Calculated properties

When a neutral zirconium-on-magnesium antisite defect (next to 5 Au, 4 Mg and 4 Zr) in Mg₃ZrAu₂ (space group #26) (24-atom cell) is calculated with HLE17, the DOS within ~0.4 eV of EF is 0.616 states/eV per atom.
We ran r2SCAN+rVV10 on manganese substituting for iridium in ZrIrCoZn (space group #216) (1 in 8) (remark: doubtful: the cells may be in different spin or electronic states, so their differences needn't come from the stated change) and found that its DOS within ~0.4 eV of EF is 0.511 states/eV per atom and its net spin magnetization integrated over the cell is 6.21 μB.
When the (10-10) surface of BaPdAg2 (space group R-3m) (8.0 Å film) is calculated with HSEsol, the DOS within ~0.2 eV of EF is 0.294 states/eV per atom.
We ran hybrid DFT (HSE06) on a neutral palladium vacancy defect (site 2 of 5) in Pd₁₄AuBi (space group #123) (32-atom cell, from the pure elements) (remark: doubtful: it includes the strain energy of another functional's geometry) and found that its defect formation energy is 1.4 eV.
When tin substituting for niobium in ordered Ta₀.₅Nb₀.₅C (space group #187) (1 in 8) is calculated with hybrid DFT (HSE06) (remark: doubtful), the DOS within ~0.4 eV of EF is 0.275 states/eV per atom.
When Zr4InC2S (space group P-6m2) is calculated with DFT (LDA), the DOS within ~0.4 eV of EF is 0.279 states/eV per atom.
When the InSn (112̄0) surface (space group #187) (19.4 Å film) is calculated with optPBE-vdW (remark: doubtful), the DOS within ~0.2 eV of EF is 0.610 states/eV per atom.
We ran MS2 on Pb3Si3C4Ge2 (space group Cm) and found that its DOS within ~0.4 eV of EF is 0.241 states/eV per atom.
When a neutral scandium vacancy defect (6-fold site) in Sc₅CSe₄ (space group #87) (30-atom cell, from the pure elements) is calculated with BEEF-vdW (remark: doubtful: it includes the strain energy of another functional's geometry), the defect formation energy is 1.6 eV.
When Ni substituting for Sn in alpha-SnS (space group Pnma) (1 in 16) is calculated with DFT-PBEsol (remark: doubtful: it relaxed to a cell whose proportions differ from the given one's by over 8%), the net spin magnetization integrated over the cell is 0.982 μB and the maximum atom-resolved spin moment is 0.592 μB.
We ran DFT-PBEsol on Li₂BaNb₂O₇ (space group #139) and found that its a-axis lattice constant is 3.984 Å and its lattice parameter c is 17.96 Å.
When the neutral scandium self-interstitial in MgSc₂MoO₆ (space group #146) (40-atom cell, from the pure elements) is calculated with DFT-PBEsol, the defect formation energy is -1.2 eV.
We ran optPBE-vdW on a neutral Co vacancy (next to 4 Co, 4 Ru and 4 W) in TiWRu3Co3 (space group P4mm) (32-atom cell) and found that its DOS within ~0.4 eV of EF is 1.150 states/eV per atom.
When the (001) surface of BaCaPt (space group P4/nmm) (16.1 Å film) is calculated with hybrid DFT (HSE06), the electron work function is 2.5 eV.
When BaAsP₂ (space group #2) is calculated with rVV10 (remark: doubtful: it includes the strain energy of another functional's geometry), the formation enthalpy is -0.7 eV per atom.
We ran MACE-MPA-0 (machine-learned potential) on the (001) surface of RuAl2 (space group I4/mmm) (8.4 Å film) and found that its surface energy is 1.6 J m⁻².